DFT results

the reaction CO2* → CO* + O* on Al-terminated Ni2Al3(10-11); harmonic transition-state theory on RPBE//rev-vdW-DF2; log₁₀ of the forward rate constant kf (s⁻¹) at 200 °C 5.2; log₁₀ of the forward rate constant kf (s⁻¹) at 300 °C 6.6; log₁₀ of the forward rate constant kf (s⁻¹) at 400 °C 7.6; log10 of the site-normalized backward rate constant in s⁻¹ at unit coverages, 300 °C 0.7; common logarithm of the reaction probability per molecule striking the surface from the gas at 300 °C -0.2
hafnon (hafnium silicate), Ir_Si defect; DD-RSH-CAM; nearest-neighbour Ir–O distance, charge state -1 1.88 Å; displacement of Ir from the lattice site in charge state -1 0.06 Å; nearest-neighbour Ir–O distance, charge state -2 1.93 Å; displacement of Ir from the lattice site in charge state -2 0.55 Å; nearest-neighbour Ir–O distance, charge state -4 1.97 Å; displacement of Ir from the lattice site in charge state -4 0.85 Å
beta-gallium oxide, Li_Ga–Ca_Ga complex, charge 0, spin 1/2, on the Ga site with 4 O at a mean 1.84 Å and the Ga site with 6 O at a mean 2.00 Å, about C1 symmetry, nucleus: Ga with 5 O at 1.87 to 2.04 Å, 3.95 Å from the atom with the most spin; hybrid DFT (HSE06) (remark: the isotropic part lacks core polarization); ⁶⁹Ga isotropic hyperfine coupling -6.06 MHz; axial hyperfine coupling constant b of ⁶⁹Ga (with A∥ = a + 2b) 0.48 MHz
diamond cubic silicon, Crᵢ–Zn_Si complex, charge -1, spin 5/2, about C3v symmetry, nucleus: Si with 4 Si at 2.32 to 2.41 Å and 1 Cr at 2.51 Å, 2.51 Å from the atom with the most spin, mean of 3 alike; hybrid DFT (HSE06); spin-up minus spin-down electron count in the atom's Voronoi cell 0.089 electrons; s-orbital spin population in the atom's PAW sphere -0.005 electrons; local p-channel spin population (PAW-sphere projection) 0.013 electrons; atomic d spin population ρd (PAW sphere) 0.011 electrons
low quartz (silica), Irᵢ defect, charge 0, spin 1/2, about C1 symmetry, nucleus: O with 2 Si at 1.61 Å, 3.35 Å from the atom with the most spin; r²SCAN on HSE06 geometries; electric quadrupole interaction constant eQV_zz/h of O-17 -4.98 MHz; spin-up minus spin-down electron count in the atom's Voronoi cell 0.002 electrons
cubic zinc-blende AlN with 8.33% of the cations substituted by Be and 8.33% by Hf, relaxed lattice parameters and positions (zero stress), one Al₄₀Be₄Hf₄N₄₈ SQS, no configurational averaging; HSE06 on r²SCAN+rVV10 geometries (remark: this method missed its lab check); theoretical band-gap energy (counting any defect levels) 3.68 eV
amorphous InGaZnO₄ with a low mass density of 5.53 g cm⁻³, O atom (neighbours Ga at 1.79 Å (which has 4 O), Ga at 1.85 Å (5 O), Zn at 1.98 Å (4 O)), no defects, quench #8, broadening = 1 eV, energy calibrated to expt. ZnO peak; r²SCAN with half a core hole (remark: such values missed their lab check; a learned potential made the glass); O K-edge XANES onset energy at σ = 0.25 Mb 532.88 eV; normalized first moment of the O K-edge XAS spectrum over 528–548 eV 539.32 eV; X-ray absorption peak energy Ep (O K edge, 1st of 2 peaks) 537.1 eV; O K-edge absorption peak energy (2nd of 2 peaks) 544.0 eV
bare monoclinic HfO2(001), C atom (bonded to H, O and 2 C) of intact adsorbed iPrOH, coverage 0.95 per nm²; HSE06 ΔSCF on r²SCAN+rVV10 geometries (remark: its lab check passed, but had no case like this; the surface is metastable, as it has a lower form; at best metastable, as a reacted form is lower; a bond of the surface opens); EB(C 1s) (adsorbate-free surface E_vac = 0, calibrated to one experimental line) 292.78 eV
rhodium silicide (RhSi) (space group Pnma), Hf_Si defect, chemical potentials bounded by the elemental phases or spontaneous vacancy formation, competing compounds not considered; DFT (r2SCAN) (remark: not checked against measurements); defect formation energy of dissolved Hf, Rh-rich chemical potentials, bulk Hf reference -0.43 eV; defect formation energy of dissolved Hf, Si-rich chemical potentials, bulk Hf reference 1.26 eV
elementary step HI* + F* ⟶ HF* + I* on F-precovered Mo(110) at 10.7 F per nm², supercell area of 1.12 nm²; r²SCAN+rVV10//rev-vdW-DF2 (remark: not checked against measurements; an adsorbed state may be short-lived; the layer rearranges into a higher form than its reference, and a lower one may exist; the layer has a lower arrangement that the search missed); ΔE of reaction with adsorbates at infinite separation -1.11 eV
cobalt (Co) (space group P6₃/mmc), (303̄2) facet, unreconstructed stepped surface, (101̄1) terraces with closely spaced top two planes, PBEsol minimum-energy edge termination with 8-fold coordinated Co as its least coordinated atom; DFT (PBEsol) (remark: not checked against measurements); surface energy 2.87 J m⁻²; vs expt.: Co (phase not stated): mean surface energy = 2.282 J/m² (high temperature, printed temperature unit doubtful)
pristine Ru(0001), band of the bend of CH bonded to two C and Ru (mixed with the C-C stretch of CH bonded to two C and Ru; the 4th highest in wavenumber of 7 such; one mode per cell) at the reacting site after the step C5H5* → C5H4* + H* (earlier: Cp is adsorbed alone), 1.0 nm² surface cell; DFT (PBEsol) (remark: not checked against measurements; the product may have lower forms); out-of-plane IR intensity per cell 0.0 km/mol
disilicon dinitride oxide (Si₂N₂O) (space group Cmc2₁), Bi_Si defect, charge 0, spin 1/2, about C1 symmetry, nucleus: Si with 1 O at 1.63 Å and 3 N at 1.68 to 1.72 Å, 4.67 Å from the atom with the most spin; hybrid DFT (HSE06); spin-up minus spin-down electron count in the atom's Voronoi cell 0.003 electrons; s-orbital spin population in the atom's PAW sphere -0.001 electrons; local p-channel spin population (PAW-sphere projection) -0.001 electrons; atomic d spin population ρd (PAW sphere) 0.003 electrons
Ga-Zn-O in the amorphous phase (Ga:Zn at. ratio 5:1), 12 Zn atoms, quenched sample no. 7, free of defects; r²SCAN with semicore states (remark: such values missed their lab check; a learned potential made the glass); average absolute nuclear quadrupole coupling constant C_Q of ⁶⁷Zn across all sites 23.6 MHz; mean abs(C_Q) of ⁶⁷Zn (8 sites, Zn–O CN = 4) 22.2 MHz; mean abs(C_Q) of ⁶⁷Zn (4 sites, Zn–O CN = 5) 26.4 MHz
adsorbed SiH₃N(CH₃)₂ on NiSi(111) (mixed Ni/Si termination, Ni precoverage 7.8 nm⁻²), supercell area of 1.16 nm²; rev-vdW-DF2 (remark: an adsorbed state may be short-lived; it may split as it lands); Bader net charge Q_ads 0.05 e; change in surface work function after adsorption -0.62 eV; highest harmonic wavenumber of the adsorbate 3021 cm-1
first transition state in the aqueous cleavage of the Si-F bond of Si(OH)3-F by water, no further explicit waters, etchant at 1 mol/L, associative path; at this point: Si-O forms; ωB97M-V/SMD//B3LYP-D4; Wiberg bond index (WBI) for the Si-F bond to the departing group 0.59; IAO partial charge of the central Si 1.99 e; IAO charge q(F) of the leaving atom -0.60 e; bond order (Wiberg) of the nascent Si–O bond 0.11
amorphous In-Ga-Zn oxide (In:Ga:Zn = 3:1:1), O atom (bonded to 2 In and 2 Zn; 3.17 Å from the defect) at interstitial H (charge +1; as a hydroxyl; nearest metals In at 2.4 Å, Zn at 2.5 Å, Zn at 2.6 Å, In at 2.6 Å and In at 2.6 Å); DFT (r2SCAN) (remark: such values missed their lab check; a learned potential made the glass); C_Q (e²qQ/h) of ¹⁷O 3.14 MHz; asymmetry parameter η of the electric field gradient tensor 0.06
In-Ga-Zn oxide (amorphous, 1:1:4 metal atomic ratio), Ga atom (bonded to 4 O; 3.66 Å from the defect) at interstitial H (charge -1; as a hydroxyl; nearest metals Zn at 2.4 Å, Ga at 2.6 Å, Zn at 2.6 Å, Ga at 2.7 Å and Zn at 2.8 Å); HSE06 on r²SCAN geometries (remark: such values missed their lab check; a learned potential made the glass; the structure isn't a minimum in HSE06; it may ionize in a larger cell; metals trap two of the electrons, and in HSE06 such forms are almost never as stable as charge +1; includes a lasting rearrangement of the glass); ⁷¹Ga quadrupole coupling C_Q (eQV_zz/h) 10.4 MHz
In-Ga-Zn oxide (amorphous, 1:4:1 metal atomic ratio), O atom (bonded to 2 In and 2 Ga at 1.87 to 2.50 Å), quenched sample no. 8, free of defects; LAK on r²SCAN geometries (remark: such values missed their lab check; a learned potential made the glass); C_Q (e²qQ/h) of ¹⁷O 3.76 MHz
Pd₂Al₃ (space group P3̄m1), suspended (112̄0)-oriented film, 0.21 nm in thickness,, 1 atom thick, at 300 K, current in the [11̄00] direction; RPBE on rescaled r²SCAN geometries (remark: not checked against measurements); conductance per unit width in the ballistic limit (Fermi energy shifted by -0.2 eV) 2.42 G₀/nm; conductance per unit width in the ballistic limit (Fermi energy shifted by -0.1 eV) 2.61 G₀/nm; conductance per unit width in the ballistic limit (Fermi energy shifted by +0.1 eV) 2.96 G₀/nm; conductance per unit width in the ballistic limit (Fermi energy shifted by +0.2 eV) 2.84 G₀/nm
antiferrodistortive strontium titanate, Ru_Ti defect, charge -1, spin 1/2, about C4h symmetry, nucleus: O with 2 Ti at 1.93 to 1.99 Å and 2 Sr at 2.67 to 2.68 Å, 4.47 Å from the atom with the most spin, mean of 4 alike; hybrid DFT (HSE06) (remark: some of the distortion may be the host's own); ¹⁷O isotropic hyperfine coupling constant -0.48 MHz; anisotropic ¹⁷O hyperfine coupling constant b (A∥ = a + 2b) -0.56 MHz; electric quadrupole interaction constant eQV_zz/h of O-17 -1.16 MHz; ηQ 0.13; spin-up minus spin-down electron count in the atom's Voronoi cell 0.003 electrons; local p-channel spin population (PAW-sphere projection) 0.002 electrons
niobium arsenide (NbAs) (space group I4₁md), suspended (112)-oriented film, 0.68 nm in thickness,, thickness: 6 atomic layers, non-equivalent faces, top termination: Nb, top-side adsorbate: O (ordered, 3.2 atoms/nm²), T = 300 K, J ∥ [11̄0]; DFT (r2SCAN) (remark: not checked against measurements; magnetic here, unlike the bulk, perhaps spuriously; functionals differ widely on its moments; very sensitive to the Fermi level); conductance per unit width in the ballistic limit (Fermi energy shifted by -0.2 eV) 1.17 G₀/nm; conductance per unit width in the ballistic limit (Fermi energy shifted by -0.1 eV) 0.985 G₀/nm; conductance per unit width in the ballistic limit (Fermi energy shifted by +0.1 eV) 0.895 G₀/nm; conductance per unit width in the ballistic limit (Fermi energy shifted by +0.2 eV) 2.15 G₀/nm
Ca-Hf co-doped wurtzite AlN with 16.7% Ca and 16.7% Hf on the cation sites, film orientation (0001), biaxial strain +2%, one Al₃₂Ca₈Hf₈N₄₈ SQS, switching path: uniform, via layered hexagonal; r²SCAN+rVV10; mean anion displacement relative to the cations 0.999 Å; effective charge of an anion over its travel -3.10 e
fluorinated α-Al2O3(0001), with 10.2 F per nm², reaction Al(dmae)2* + F* → Al vacancy + AlF(dmae)2(g) (dmae = 2-dimethylaminoethoxide) at a top Al atom (originally bonded to 3 F and 3 O), in a rebuilt form of the surface, 1.37 nm² cell; ωB97M-V//r²SCAN+rVV10 (remark: not checked against measurements; the surface has many rebuilt forms, and lower ones may exist); E_des(etch product) 6.60 eV